amorphous InGaO_x (In/Ga = 2/1), In atom (bonded to 5 O; 2.02 Å from the defect) at an O vacancy (charge +2; the missing O was bonded to 2 In and 1 Ga; nearest metals Ga at 2.0 Å, In at 2.0 Å, In at 2.5 Å, In at 3.4 Å and In at 3.4 Å)
functional: HSE06 on r2SCAN geometries
remark: such values missed their lab check, which had only other elements; a learned potential made the glass
C_Q(¹¹⁵In): -67 MHz

amorphous In2O3, In atom (bonded to 5 O at 2.03 to 2.20 Å), defect-free, quenched sample 7
functional: r2SCAN with semicore states
remark: such values missed their lab check, which had only other elements; a learned potential made the glass
C_Q(¹¹⁵In): 291 MHz

amorphous multicomponent oxide with In, Ga and Zn cations in a mole ratio of 4:2:3, In atom (bonded to 4 O; to 5 O without the defect; 2.38 Å from the defect) at an O vacancy with one H 3.5 Å away (charge -1; as H on metal; the missing O was bonded to 3 In and 1 Zn; the metals nearest to the vacant site are In at 1.9 Å, In at 2.2 Å, In at 2.2 Å, In at 2.4 Å and Zn at 2.9 Å)
functional: DFT (r2SCAN)
remark: such values missed their lab check, which had only other elements; a learned potential made the glass; it may ionize in a larger cell; metals trap two of the electrons, and in HSE06 such forms are almost never as stable as charge +1
C_Q(¹¹⁵In): 167 MHz
η (EFG): 0.84

amorphous InZnO_x (In/Zn = 1/3), In atom (bonded to 5 O at 2.06 to 2.30 Å), pristine structure from quench run 5
functional: r2SCAN with semicore states
remark: such values missed their lab check, which had only other elements; a learned potential made the glass
C_Q(¹¹⁵In): -272 MHz

amorphous multicomponent oxide with In, Ga and Zn cations in a mole ratio of 4:1:1, In atom (bonded to 6 O; 3.91 Å from the defect) at interstitial H (charge -1; as a hydroxyl; nearest metals Ga at 2.5 Å, Ga at 2.5 Å, In at 2.6 Å, In at 2.7 Å and In at 2.8 Å)
functional: DFT (r2SCAN)
remark: such values missed their lab check, which had only other elements; a learned potential made the glass; the structure isn't a minimum in HSE06; metals trap two of the electrons, and in HSE06 such forms are almost never as stable as charge +1
C_Q(¹¹⁵In): -163 MHz
η (EFG): 0.66

amorphous InGaO_x (In/Ga = 3/1), In atom (bonded to 6 O; 3.66 Å from the defect) at interstitial H (charge -1; as H on metal; nearest metals In at 1.8 Å, In at 2.0 Å, Ga at 2.9 Å, In at 3.1 Å and In at 3.3 Å)
functional: HSE06 on r2SCAN geometries
remark: such values missed their lab check, which had only other elements; a learned potential made the glass; usually not the lowest form at this charge
C_Q(¹¹⁵In): 245 MHz

amorphous InZnO_x (In/Zn = 2/1), In atom (bonded to 5 O; to 6 O without the defect; 2.05 Å from the defect) at an O vacancy (charge 0; the missing O was bonded to 3 In and 1 Zn; nearest metals In at 1.6 Å, Zn at 1.8 Å, In at 2.0 Å, In at 2.9 Å and In at 3.7 Å)
functional: DFT (r2SCAN)
remark: such values missed their lab check, which had only other elements; a learned potential made the glass; includes a lasting rearrangement of the glass
C_Q(¹¹⁵In): -122 MHz
η (EFG): 0.84

amorphous InGaO_x (In/Ga = 1/2), In atom (bonded to 6 O; to 5 O without the defect; 3.98 Å from the defect) at an O vacancy (charge +2; the missing O was bonded to 1 In and 2 Ga; nearest metals In at 2.1 Å, Ga at 2.2 Å, Ga at 2.4 Å, Ga at 3.0 Å and Ga at 3.7 Å)
functional: LAK on r2SCAN geometries
remark: such values missed their lab check, which had only other elements; a learned potential made the glass; includes a lasting rearrangement of the glass
C_Q(¹¹⁵In): -197 MHz

amorphous multicomponent oxide with In, Ga and Zn cations in a mole ratio of 3:1:1, In atom (bonded to 6 O; 3.98 Å from the defect) at an O vacancy (charge 0; the missing O was bonded to 2 In, 1 Ga and 1 Zn; nearest metals Ga at 1.4 Å, In at 2.0 Å, In at 2.2 Å, Zn at 2.6 Å and Ga at 3.2 Å)
functional: LAK on r2SCAN geometries
remark: such values missed their lab check, which had only other elements; a learned potential made the glass; it may ionize in a larger cell
C_Q(¹¹⁵In): 210 MHz

amorphous multicomponent oxide with In, Ga and Zn cations in a mole ratio of 2:1:2, In atom (bonded to 6 O at 2.13 to 2.25 Å), pristine structure from quench run 7
functional: LAK on r2SCAN geometries
remark: such values missed their lab check, which had only other elements; a learned potential made the glass
C_Q(¹¹⁵In): 144 MHz

amorphous multicomponent oxide with In, Ga and Zn cations in a mole ratio of 2:3:1, In atom (bonded to 4 O at 2.06 to 2.14 Å), pristine structure from quench run 7
functional: r2SCAN with semicore states
remark: such values missed their lab check, which had only other elements; a learned potential made the glass
C_Q(¹¹⁵In): -190 MHz

amorphous In-Ga-Zn oxide (In:Ga:Zn = 1:1:4), In atom (with a share of the trapped electrons; neighbours O at 2.11, 2.12 and 2.12 Å; nearest metal In at 2.80 Å; 1.77 Å from the defect) at an O vacancy with one H 3.6 Å away (charge -1; as H on metal; the missing O was bonded to 2 In and 2 Zn; the metals nearest to the vacant site are In at 1.8 Å, In at 2.1 Å, Zn at 2.3 Å, Zn at 2.4 Å and In at 3.5 Å)
functional: DFT (r2SCAN)
remark: such values missed their lab check, which had only other elements; a learned potential made the glass; it may ionize in a larger cell; metals trap two of the electrons, and in HSE06 such forms are almost never as stable as charge +1; the sign means little, as η is near 1
C_Q(¹¹⁵In): -189 MHz
η (EFG): 0.95

amorphous multicomponent oxide with In, Ga and Zn cations in a mole ratio of 3:2:1, In atom (bonded to 5 O at 2.07 to 2.29 Å), pristine structure from quench run 3
functional: r2SCAN with semicore states
remark: such values missed their lab check, which had only other elements; a learned potential made the glass
C_Q(¹¹⁵In): 261 MHz

amorphous multicomponent oxide with In, Ga and Zn cations in a mole ratio of 10:1:1, In atom (bonded to 6 O; 2.45 Å from the defect) at an O vacancy (charge +2; the missing O was bonded to 2 In and 1 Ga; nearest metals Ga at 2.1 Å, In at 2.4 Å, In at 2.4 Å, Zn at 2.9 Å and In at 3.5 Å)
functional: HSE06 on r2SCAN geometries
remark: such values missed their lab check, which had only other elements; a learned potential made the glass
C_Q(¹¹⁵In): 104 MHz

amorphous In-Zn oxide (In:Zn = 5:1), In atom (bonded to 5 O at 2.06 to 2.18 Å), defect-free, quenched sample 6
functional: LAK on r2SCAN geometries
remark: such values missed their lab check, which had only other elements; a learned potential made the glass
C_Q(¹¹⁵In): 117 MHz

low-density amorphous InGaZnO₄ (5.24 g/cm³), In atom (bonded to 4 O and 1 H; to 5 O without the defect; 2.09 Å from the defect) at an O vacancy with one H 3.7 Å away (charge -1; as H on metal; the missing O was bonded to 1 In and 2 Zn; the metals nearest to the vacant site are In at 1.7 Å, Zn at 1.8 Å, Zn at 1.9 Å, Zn at 2.5 Å and Zn at 3.2 Å)
functional: HSE06 on r2SCAN geometries
remark: such values missed their lab check, which had only other elements; a learned potential made the glass; metals trap two of the electrons, and in HSE06 such forms are almost never as stable as charge +1
C_Q(¹¹⁵In): -242 MHz

amorphous In-Ga oxide (In:Ga = 1:1), In atom (bonded to 5 O; 3.40 Å from the defect) at an O vacancy (charge 0; the missing O was bonded to 2 In and 2 Ga; nearest metals In at 2.0 Å, Ga at 2.0 Å, Ga at 2.4 Å, In at 2.9 Å and In at 3.4 Å)
functional: DFT (r2SCAN)
remark: such values missed their lab check, which had only other elements; a learned potential made the glass
C_Q(¹¹⁵In): -106 MHz
η (EFG): 0.86

amorphous InZnO_x (In/Zn = 1/2), In atom (bonded to 5 O; 3.25 Å from the defect) at an O vacancy holding one H (charge +1; as H on metal; the missing O was bonded to 2 In and 1 Zn; nearest metals Zn at 1.8 Å, In at 2.0 Å, In at 2.3 Å, In at 3.2 Å and Zn at 3.5 Å)
functional: LAK on r2SCAN geometries
remark: such values missed their lab check, which had only other elements; a learned potential made the glass
C_Q(¹¹⁵In): 141 MHz

amorphous multicomponent oxide with In, Ga and Zn cations in a mole ratio of 2:1:3, In atom (with a share of the trapped electrons; neighbours O at 2.06, 2.09, 2.14 and 2.24 Å; nearest metal Zn at 3.13 Å; 2.09 Å from the defect) at an O vacancy (charge 0; the missing O was bonded to 3 In and 1 Zn; nearest metals Zn at 1.9 Å, In at 1.9 Å, In at 2.1 Å, In at 2.3 Å and Ga at 3.3 Å)
functional: HSE06 on r2SCAN geometries
remark: such values missed their lab check, which had only other elements; a learned potential made the glass; the sign means little, as η is near 1
C_Q(¹¹⁵In): 166 MHz
η (EFG): 0.90

amorphous multicomponent oxide with In, Ga and Zn cations in a mole ratio of 5:1:6, In atom (bonded to 5 O; to 6 O without the defect; 2.54 Å from the defect) at an O vacancy holding one H (charge +1; as H on metal; the missing O was bonded to 3 In; nearest metals In at 2.1 Å, In at 2.3 Å, In at 2.5 Å, Zn at 3.4 Å and In at 3.5 Å)
functional: DFT (r2SCAN)
remark: such values missed their lab check, which had only other elements; a learned potential made the glass
C_Q(¹¹⁵In): 305 MHz
η (EFG): 0.65

amorphous InGaO_x (In/Ga = 1/5), In atom (bonded to 5 O and 1 H; to 5 O without the defect; 2.19 Å from the defect) at interstitial H (charge -1; as H on metal; nearest metals Ga at 1.5 Å, In at 2.2 Å, Ga at 2.7 Å, Ga at 3.1 Å and Ga at 3.2 Å)
functional: HSE06 on r2SCAN geometries
remark: such values missed their lab check, which had only other elements; a learned potential made the glass; usually not the lowest form at this charge
C_Q(¹¹⁵In): -235 MHz

amorphous multicomponent oxide with In, Ga and Zn cations in a mole ratio of 5:1:3, In atom (bonded to 5 O at 2.14 to 2.16 Å), pristine structure from quench run 5
functional: LAK on r2SCAN geometries
remark: such values missed their lab check, which had only other elements; a learned potential made the glass
C_Q(¹¹⁵In): 252 MHz

amorphous InZnO_x (In/Zn = 1/1), In atom (bonded to 5 O at 2.06 to 2.24 Å), pristine structure from quench run 7
functional: LAK on r2SCAN geometries
remark: such values missed their lab check, which had only other elements; a learned potential made the glass
C_Q(¹¹⁵In): 231 MHz

amorphous multicomponent oxide with In, Ga and Zn cations in a mole ratio of 1:1:2, In atom (bonded to 6 O at 2.13 to 2.39 Å), pristine structure from quench run 8
functional: r2SCAN with semicore states
remark: such values missed their lab check, which had only other elements; a learned potential made the glass
C_Q(¹¹⁵In): 139 MHz